Calculated properties

gaseous InMe(OH), name: hydroxo(methyl)indium
functional: G0W0@ωB97X-D3(BJ)//ωB97X-D3(BJ)
remark: not checked against measurements
electron binding energy of occupied level 7, numbered downward from the highest with degenerate levels taken together: 14.2 eV
electron binding energy of occupied level 8, numbered downward from the highest with degenerate levels taken together: 15.3 eV
electron binding energy of occupied level 9, numbered downward from the highest with degenerate levels taken together: 21.9 eV
electron binding energy of occupied level 10, numbered downward from the highest with degenerate levels taken together: 24.3 eV
electron binding energy of occupied level 11, numbered downward from the highest with degenerate levels taken together: 24.5 eV
electron binding energy of occupied level 12, numbered downward from the highest with degenerate levels taken together: 24.6 eV